First-principles data

Pt<sub>2</sub>Th in I4/mmm, (001) face, d<sub>slab</sub> = 7.2 Å by r2SCAN -> nearest-neighbor distance averaged over all atoms 2.894 Å, vertical distance between the film's topmost and bottommost nuclei 4.405 Å, minimum atomic pair distance r<sub>min</sub> 2.858 Å